Calculations on cubic BaCl$_{2}$ (Fm$\bar{3}$m, #225) with PBEsol yield a Voigt–Reuss–Hill shear modulus of 12.92 GPa, a Hill Young's modulus E$_{H}$ of 34.37 GPa, a C11 of 56.11 GPa, a C12 of 22.36 GPa and a C44 of 10.80 GPa.